Q: What does DFT-HSE06 give for an iron-on-hafnium substitution (Fe_Hf) in m-HfO2 (charge -1, spin 5/2, about C1 symmetry, nucleus: Hf with 7 O at 2.02 to 2.26 Å, 3.81 Å from the atom with the most spin) (remark: hardly checked against measurements for such a metal; the isotropic part lacks core polarization)?
A: The ¹⁷⁷Hf Fermi contact hyperfine interaction is 4.52 MHz and the axial hyperfine constant b of hafnium-177 with A∥ = a + 2b is 0.34 MHz.